Within HLE17, BH$_5$IN (Cmc2$_1$) is found to have a median photon energy hν for optical transitions of 9.125 eV.